Sc₂Ru₃In (Cmmm) by PET-MAD-S 1.6 (machine-learned potential) → volume 16 Å³ per atom
Ti₂CoS₃ (P6₃22) by PBEsol+SOC (remark: not the ground state) → near-Fermi-level density of states (DOS, window half-width ≈ 0.4 eV) 1.007 states/eV per atom, highest spin moment of any atom 1.657 μ_B, maximum absolute local orbital moment 0.131 μ_B
Sn3TaSe6Te2 (P2/m) by rVV10 → near-Fermi-level density of states (DOS, window half-width ≈ 0.4 eV) 0.344 states/eV per atom, arithmetic mean of the Voigt and Reuss shear moduli 15.85 GPa, aggregate Young's modulus Y (VRH) 40.87 GPa, VRH Poisson's ratio 0.289
Pb₂SnBr₆ (R3̄m), under 3 GPa pressure by r2SCAN+rVV10 → computed smallest direct gap 2.274 eV